Simulation summary

CdSn3TeSSe2 in Amm2 (on the lattice of CdZn3TeSSe2) was studied in SevenNet-0 (machine-learned potential), where its lowest optical phonon at the zone centre (negative if imaginary) equals -75.80 cm⁻¹.